Q³ α-cristobalite SiO2(101) surface (4.9 SiOH nm⁻²), band of the Zn-O stretch of O bonded to Hf and Zn (the higher in wavenumber of 2 such; one mode per cell) at the reacting site after the step Hf-O-H* + ZnEt2 → Hf-O-ZnEt* + C2H6 (earlier: HfCl4 binds at O-H and loses Cl as HCl, then H2O replaces the grafted group's Cl with OH, releasing HCl (three times)), 1.6 nm² supercell by r2SCAN+rVV10 (remark: not checked against measurements; the product may have lower forms; less sure, as it couples to atoms that were held) → out-of-plane IR intensity per cell 14 km/mol
bare iridium (111) substrate, band of the symmetric N-C stretch of CH3 bonded to N (one mode per cell) at the reacting site before the step NMe2* + H* → HNMe2 (earlier: HNMe2 dissociates at a bond to H), 1.0 nm² supercell by PBEsol (remark: not checked against measurements) → out-of-plane IR intensity per cell 3.9 km/mol
β-Si3N4(0001) with 6.0 NH2/nm² and 6.0 NH/nm², band of the wag of NH2 bonded to Hf and Si (the lower in wavenumber of 2 such; one mode per cell) at the reacting site after the step N-H* + N-Hf(NH2)3* → (N)2Hf(NH2)2* + NH3 (earlier: HfCl4 binds at N-H and loses Cl as HCl, then NH3 replaces the grafted group's Cl with NH2, releasing HCl (three times)), 1.5 nm² supercell by PBEsol (remark: not checked against measurements; the product may have lower forms; less sure, as it couples to atoms that were held; rough, from few k-points) → I_IR per cell (in-plane, x + y) 78 km/mol
bare molybdenum (110) substrate, band of the bend of SiH bonded to three Mo (the lower in wavenumber of 2 such; 2 modes per cell) at the reacting site after the step Si2H6 → SiH3* + SiH3*, 1.1 nm² supercell by rev-vdW-DF2 (remark: not checked against measurements; the product may have lower forms) → out-of-plane IR intensity per cell 0.1 km/mol
fully passivated Si(100)-2×1 with one NH2 on each dimer atom along one side of the row and one H on each along the other, band of the antisymmetric N-H stretch of NH2 bonded to Si (one mode per cell) at the reacting site after the step N-H* + SiMe3(NMe2) → N-SiMe3* + HNMe2, 1.2 nm² supercell by r2SCAN+rVV10 (remark: not checked against measurements; the product may have lower forms) → out-of-plane IR intensity per cell 1.9 km/mol
GaAs(110) with 1 ML OH atop surface Ga and 1 ML H atop surface As (one per site), band of the O-H stretch of weakly hydrogen-bonded OH bonded to Ga (one mode per cell) at the reacting site after the step O-H* + SiMe3(NMe2) → O-SiMe3* + HNMe2, 1.4 nm² supercell by PBEsol (remark: not checked against measurements; the product may have lower forms; rough, from few k-points) → I_IR per cell (in-plane, x + y) 140 km/mol
fluorinated wurtzite ZnO(10-10), with 11.9 F per nm², band of the antisymmetric Zn-F stretch of F bonded to three Zn (mixed with the skeletal bend at Zn bonded to four F and O; skeletal bend at Zn bonded to two F and two O; 10 modes per cell), 1.3 nm² supercell by PBEsol (remark: not checked against measurements; less sure, as it couples to atoms that were held; rough, from few k-points) → I_IR per cell (in-plane, x + y) 1100 km/mol
hydroxylated m-HfO2(-111) surface (OH coverage: 2.3 nm⁻² terminal, 2.3 nm⁻² bridging), band of the C-H stretch of CH bonded to two C and Ru (4 modes per cell) at the reacting site after the step O-H* + Ru(EtCp)(dmpd) → O-Ru(EtCp)* + Hdmpd (dmpd = 2,4-dimethylpentadienyl), 1.3 nm² supercell by PBEsol (remark: not checked against measurements; the product may have lower forms) → out-of-plane IR intensity per cell 2.0 km/mol
Ge(100)-(2×1), with one SH and one H on each dimer, and every SH on the same side of the row, band of the rock of CH3 bonded to Si (the highest in wavenumber of 3 such; 3 modes per cell) at the reacting site after the step S-H* + SiMe3(NMe2) → S-SiMe3* + HNMe2, 1.3 nm² cell by rev-vdW-DF2 (remark: not checked against measurements; the product may have lower forms) → out-of-plane IR intensity per cell 82 km/mol
bare Rh(111), band of the C-H stretch of CH3 bonded to two Rh (the lower in wavenumber of 2 such; one mode per cell) at the reacting site after the step OMe* → O* + CH3* (earlier: OMe is adsorbed alone), 1.0 nm² cell by r2SCAN+rVV10 (remark: not checked against measurements; the product may have lower forms) → out-of-plane IR intensity per cell 1.4 km/mol
amorphous InGaZnO4 surface with 6.9 OH groups per nm², band of the Ga-O stretch of O bonded to Ga, Hf, In and Zn (mixed with the Zn-O stretch of O bonded to Ga, Hf, In and Zn; one mode per cell) at the reacting site after the step O-HfCl3* + H2O → O-HfCl2(OH)* + HCl (earlier: HfCl4 binds at O-H and loses Cl as HCl), 1.2 nm² supercell by PBEsol (remark: not checked against measurements; one small patch, and a learned potential made the glass; other bonds also changed, which the equation doesn't show; the product may have lower forms) → out-of-plane IR intensity per cell 0.7 km/mol
bare ruthenium (0001) substrate, band of the Si-C stretch of CH3 bonded to Si (the lower in wavenumber of 2 such; one mode per cell) at the reacting site after the step SiMe3* → SiMe2* + Me* (earlier: SiMe3(NMe2) dissociates at its bond to NMe2), 1.0 nm² supercell by rev-vdW-DF2 (remark: not checked against measurements; the product may have lower forms) → out-of-plane IR intensity per cell 1.0 km/mol
hydroxyl-covered (0001) face of alpha-Al2O3 with 15.3 bridged OH groups/nm², band of the O-H stretch of hydrogen-bonded OH bonded to two Al (one mode per cell) at the reacting site after the step O-H* + Ru(EtCp)2 → O-Ru(EtCp)* + EtCpH, 1.4 nm² supercell by PBEsol (remark: not checked against measurements; the product may have lower forms; rough, from few k-points) → I_IR per cell (in-plane, x + y) 750 km/mol
bare copper (111) substrate, band of the bend of CH bonded to two C and Cu (mixed with the bend of CH bonded to two C; the 3rd highest in wavenumber of 8 such; 2 modes per cell) at the reacting site after the step RuCp2 → Ru(C5H5)* + C5H5*, 0.9 nm² supercell by rev-vdW-DF2 (remark: not checked against measurements; the product may have lower forms) → out-of-plane IR intensity per cell 0.0 km/mol